compound  symmetry  theory  cell volume per atom [Å^3/atom]
monoclinic BaSr11Fe8O24  C2/m, no. 12  r2SCAN+U  14.0